Calculated properties

crystal & theory & remark & result \\
\hline
single Cu atom adsorbed at a close-packed step of Pd(100) & RPBE & the same calculation in r2SCAN+rVV10 missed its lab check on barriers; the slab's magnetism may be an artefact & activation energy for adatom hopping on the upper terrace 0.610 eV; Ea for hopping along the step foot 0.431 eV; E_hop for descent over the step (from the upper edge) 0.771 eV; saddle-point energy for hopping down the step relative to the terrace-diffusion saddle point 0.191 eV; push-out barrier for step descent, from the upper edge 0.668 eV; ΔEES for the exchange mechanism, ETS(descent) − ETS(terrace) 0.088 eV \\
isolated Ta atom adsorbed at the B-type ledge of Ir(111) (triangular microfacet geometry) & r²SCAN+rVV10 & this method missed its lab check on barriers; the program warned about an electronic state & activation energy for adatom hopping on the upper terrace 0.567 eV; Ea for hopping along the step foot 0.917 eV; E_hop for descent over the step (from the upper edge) 1.041 eV; push-out barrier for step descent, from the upper edge 0.408 eV \\
a single Cr adatom at an A step (with a square microfacet) of Pt(111) & PBEsol & the same calculation in r2SCAN+rVV10 missed its lab check on barriers & activation energy for adatom hopping on the upper terrace 0.157 eV; Ea for hopping along the step foot 0.735 eV; E_hop for descent over the step (from the upper edge) 0.463 eV; saddle-point energy for hopping down the step relative to the terrace-diffusion saddle point 0.288 eV; push-out barrier for step descent, from the upper edge 0.212 eV; ΔEES for the exchange mechanism, ETS(descent) − ETS(terrace) 0.038 eV \\
isolated Co atom adsorbed at the B-type ledge of Ti(0001) (triangular microfacet geometry) & r²SCAN+rVV10 & this method missed its lab check on barriers; the program warned about an electronic state & activation energy for adatom hopping on the upper terrace 0.154 eV; saddle-point energy for hopping down the step relative to the terrace-diffusion saddle point 0.938 eV; ΔEES for the exchange mechanism, ETS(descent) − ETS(terrace) -0.083 eV \\
single adatom of Mg at a step of type A (square microfacet) on Rh(111) & PBEsol & the same calculation in r2SCAN+rVV10 missed its lab check on barriers & activation energy for adatom hopping on the upper terrace 0.082 eV; Ea for hopping along the step foot 0.296 eV; E_hop for descent over the step (from the upper edge) 0.456 eV; saddle-point energy for hopping down the step relative to the terrace-diffusion saddle point 0.462 eV; push-out barrier for step descent, from the upper edge 1.015 eV; ΔEES for the exchange mechanism, ETS(descent) − ETS(terrace) 1.021 eV \\
single adatom of W at a step of type A (square microfacet) on Zr(0001) & r²SCAN+rVV10 & this method missed its lab check on barriers; the search for paths was incomplete; the adatom is metastable, as it's lower once it enters or rearranges the surface; it may sink or react before it hops; a saddle lies slightly off the traced path; the slab's magnetism may be an artefact & activation energy for adatom hopping on the upper terrace 0.258 eV; Ea for hopping along the step foot 0.994 eV \\